Simulation summary

wurtzite SiGe (space group P63mc), +1.2% shear strain between [11-20] and [0001] by DFT-HSE06 → frequency of the lowest Γ-point optical mode (negative values denote imaginary frequencies) 77.04 cm^-1
Ca$_3$AlN$_3$ (space group No. 123) by DFT-HSE06 → frequency of the lowest Γ-point optical mode (negative values denote imaginary frequencies) 114.7 cm^-1
KHBr$_2$ (space group No. 166), -1.2% uniaxial deformation along [1-100] by DFT-PBEsol → frequency of the lowest Γ-point optical mode (negative values denote imaginary frequencies) 53.64 cm^-1
SrCuAgGeS$_3$Se (space group No. 1), under 4 GPa by DFT-PBEsol → frequency of the lowest Γ-point optical mode (negative values denote imaginary frequencies) 45.61 cm^-1
Na$_3$WO$_3$F$_3$ (space group No. 146) by PET-OMat-S+D3(BJ) (machine-learned potential) → frequency of the lowest Γ-point optical mode (negative values denote imaginary frequencies) 126.7 cm^-1
TaW$_3$Mo$_4$ (space group No. 47), +0.75% equibiaxial strain in (100) by PET-OMat-S (machine-learned potential) → frequency of the lowest Γ-point optical mode (negative values denote imaginary frequencies) 96.88 cm^-1
InScAl$_3$Sb$_5$ (space group No. 44) by DFT-r2SCAN → frequency of the lowest Γ-point optical mode (negative values denote imaginary frequencies) 31.97 cm^-1
Y$_2$SiS (space group No. 123) by DFT-HSE06 → frequency of the lowest Γ-point optical mode (negative values denote imaginary frequencies) 111.1 cm^-1
RbNa$_4$CuO$_2$Se (space group No. 123) by MACE-MPA-0 (machine-learned potential) → frequency of the lowest Γ-point optical mode (negative values denote imaginary frequencies) 55.00 cm^-1
SrO2 (space group Cmcm), -2% uniaxial strain along [100] by DFT-r2SCAN → frequency of the lowest Γ-point optical mode (negative values denote imaginary frequencies) 85.15 cm^-1, orientationally averaged electronic relative permittivity ε$_r$,∞ 2.672, n$_∞$ (orientational average) 1.635
Cd5Sn3Se8 (space group R-3m), +1.5% biaxial strain in the (0001) plane by PET-OMat-S (machine-learned potential) → frequency of the lowest Γ-point optical mode (negative values denote imaginary frequencies) -36.18 cm^-1
BAl$_4$AsSb$_4$ (space group No. 160) by DFT-HSE06 → frequency of the lowest Γ-point optical mode (negative values denote imaginary frequencies) 40.20 cm^-1
Na2CuNbS4 (space group I-42m) by PET-OMat-S (machine-learned potential) → frequency of the lowest Γ-point optical mode (negative values denote imaginary frequencies) 76.22 cm^-1
NbRu$_2$Pt (space group No. 123), applied [100]–[001] shear of +1.12% by DFT-PBEsol → frequency of the lowest Γ-point optical mode (negative values denote imaginary frequencies) 133.4 cm^-1
InGa$_3$P$_3$As (space group No. 160) by PET-OMat-S (machine-learned potential) → frequency of the lowest Γ-point optical mode (negative values denote imaginary frequencies) 41.82 cm^-1
Li6YLuAs4 (space group C2/m), +2% biaxial strain in the (100) plane by DFT-PBEsol → frequency of the lowest Γ-point optical mode (negative values denote imaginary frequencies) 80.35 cm^-1
ScNbGe (space group No. 129) by DFT-HSE06 → frequency of the lowest Γ-point optical mode (negative values denote imaginary frequencies) 125.3 cm^-1
InTaF$_6$ (space group No. 166) by SevenNet-l3i5 (machine-learned potential) → frequency of the lowest Γ-point optical mode (negative values denote imaginary frequencies) -51.10 cm^-1
Nb$_2$TaMo (space group No. 47), keeping the Nb$_2$WMo lattice by DFT (LDA) → frequency of the lowest Γ-point optical mode (negative values denote imaginary frequencies) 159.6 cm^-1
Zr$_3$Te$_2$Se (space group No. 155) by PET-OMat-S (machine-learned potential) → frequency of the lowest Γ-point optical mode (negative values denote imaginary frequencies) 110.6 cm^-1
ordered CdSe$_{0.75}$Te$_{0.25}$ (space group No. 25) by DFT-PBEsol → frequency of the lowest Γ-point optical mode (negative values denote imaginary frequencies) 33.56 cm^-1, average κ$_L$ at 300 K 4.740 W/m-K, isotropic average of the lattice thermal conductivity tensor at 300 K in the absence of isotopic disorder 4.803 W/m-K
MgCuN (space group P42/mmc) by MACE-MPA-0 (machine-learned potential) → frequency of the lowest Γ-point optical mode (negative values denote imaginary frequencies) 60.26 cm^-1
In$_3$Ga$_3$P$_4$Sb$_2$ (space group No. 156), applied [11-20]–[1-100] shear of +1.5% by DFT-PBEsol → frequency of the lowest Γ-point optical mode (negative values denote imaginary frequencies) 25.31 cm^-1
RuGe$_2$ (space group No. 12), -0.5% uniaxial deformation along [100] by DFT-PBEsol → frequency of the lowest Γ-point optical mode (negative values denote imaginary frequencies) 120.7 cm^-1